Calculated properties

α-cristobalite SiO2 cut along the (101) plane and hydroxylated to 4.9 Q³ Si–OH groups per nm², etch step (*NH)SiF(CH3)2 + HCl(g) → *NH2 + SiClF(CH3)2(g) (HCl breaking the last Si-N back bond), 1.63 nm² cell by transition-state theory on HSE06-D3(BJ)//r2SCAN+rVV10 with a CCSD(T) cluster correction (remark: r2SCAN+rVV10 missed its lab check on barriers; a higher saddle may lie on the way; the saddle covers only a later part of the step) -> log10 of the rate of crossing the barrier in s⁻¹ (from the gas at 1 Torr, per free site, 25 °C) -5.1, log10 of the rate of crossing the barrier in s⁻¹ (from the gas at 1 Torr, per free site, 250 °C) -2.1, log10 of the rate of crossing the barrier in s⁻¹ (from the gas at 1 Torr, per free site, 600 °C) -0.5, log10 of the rate constant of crossing the barrier in s⁻¹ (from the adsorbed state, 25 °C) -1.1, log10 of the rate constant of crossing the barrier in s⁻¹ (from the adsorbed state, 250 °C) 4.5, log10 of the rate constant of crossing the barrier in s⁻¹ (from the adsorbed state, 600 °C) 7.5
hydroxylated m-HfO2(-111) (2.3 terminal OH nm⁻², 2.3 bridging OH nm⁻²), reaction O-AlMeCl* + H2O → O-AlCl(OH)* + CH4 (co-reactant's ligand exchange; following O-H* + AlMe2Cl → O-AlMeCl* + CH4; the grafted Al is bonded to one O and one OH of the surface), 1.31 nm² cell by rev-vdW-DF2//r2SCAN+rVV10 (remark: not checked against measurements) -> adsorption energy before reaction (negative if bound) -1.28 eV, reaction energy (from the separated reactants to the separated products) -1.35 eV, reaction energy (from the separated reactants to the separated products, at the best site found) -1.76 eV, reaction energy (from the separated reactants to the adsorbed products, before desorption) -1.58 eV, desorption energy of the gaseous product 0.23 eV